{"formula": "free pair of neutral oxygen and lanthanum atoms", "case": "lowest electronic state found", "xc": "scalar-relativistic r2SCAN", "highest occupied orbital energy (1.2 Å apart) [eV]": -2.48, "highest occupied orbital energy (1.3 Å apart) [eV]": -2.57, "highest occupied orbital energy (1.4 Å apart) [eV]": -2.69, "highest occupied orbital energy (1.5 Å apart) [eV]": -2.83}
{"formula": "strontium-doped Hf0.5Zr0.5O2, monoclinic P21/c polymorph, 3.12% cation-site substitution, 1.56% of O sites vacant as compensation", "case": "clamped to the polar phase's (001) plane at -2% biaxial strain, in its own lowest orientation, one quasi-random Zr16Hf15SrO63 cell", "xc": "DFT (LDA)", "remark": "not checked against measurements", "shortest edge of the pseudocubic cell [Å]": 4.903, "middle edge of the pseudocubic cell [Å]": 5.103, "longest edge of the pseudocubic cell [Å]": 5.319}
{"formula": "o-HfO2", "sg": "No. 29", "case": "erbium replacing hafnium", "xc": "DFT-r2SCAN", "Bader charge of the Er atom (defect charge +1) [e]": 2.19, "Bader charge of the Er atom (defect charge -1) [e]": 2.21}
{"formula": "gaseous Ta(OH)2⁻", "case": "anion of: dihydroxotantalum", "xc": "ωB97M-V//ωB97X-D3(BJ)", "ground-state spin multiplicity": 3}